{"formula": "SiH2F* → SiHF* + H* on Mo(321)", "xc": "RPBE//rev-vdW-DF2", "reaction barrier measured from the adsorbed reactant [eV]": 0.06}
{"formula": "Ti(CH3)Cl3* decomposition to TiCl3* + CH3* on an Al-terminated γ-TiAl(110) slab", "xc": "r²SCAN+rVV10//rev-vdW-DF2", "remark": "the same calculation in rev-vdW-DF2 missed its lab check; the slab's lower magnetic state isn't used", "reaction barrier measured from the adsorbed reactant [eV]": 0.76, "saddle-point energy with respect to the gaseous reactant [eV]": -1.74}
{"formula": "Ti(NH3)I* → Ti(NH2)(HI)* on N/Ti-terminated TiN(100)", "xc": "RPBE//rev-vdW-DF2", "remark": "the barrier may be too low, as DFT didn't follow the whole path", "reaction barrier measured from the adsorbed reactant [eV]": 2.19}
{"formula": "the reaction Ir(acac)(CO)2* → Ir(CO)2* + acac* on Si-terminated IrSi(011) (axes b < a < c)", "case": "acac: acetylacetonate", "xc": "RPBE//rev-vdW-DF2", "remark": "the top lies below the separated reactants or products", "reaction barrier measured from the adsorbed reactant [eV]": -0.05, "saddle-point energy with respect to the gaseous reactant [eV]": -0.73}